DFT results

When SrLiBi (space group P-6m2) is calculated with HSE06, the computed Eg^dir is 0.938 eV.